First-principles data

According to DFT-r2SCAN, Sn-doped SiGe (F-43m, 6.25% of Si sites substituted, 1.5×10²¹ cm⁻³) (ordered alloy phase, periodic dopants in the neutral charge state, undoped r2SCAN lattice vectors, spin-orbit effects omitted) (remark: not checked against measurements) has a relative conduction band velocity at EF assuming one electron per dopant (doped over undoped, with the dopant-array band-folding correction) of 1.01, a Bloch spectral weight of the unfolded CB where EF would lie if each dopant donated one electron of 97 %, a Sn character of the CB (at EF for 1 e⁻ per dopant) of 3.9 % and a host CB weight on the substitution site before doping (at EF for one electron per dopant) of 3.0 %. According to r2SCAN+rVV10, the reaction O-H* + Zr(NMe2)4 → O-Zr(NMe2)3* + HNMe2 (first ligand exchange) on monoclinic HfO2(-111) ALD starting surface with 2.3 terminal hydroxyls and 2.3 bridging hydroxyls (OH) per nm² (1.31 nm² surface cell) (remark: not checked against measurements; includes a rearrangement after desorption) has an energy required to desorb the gaseous product of -0.03 eV.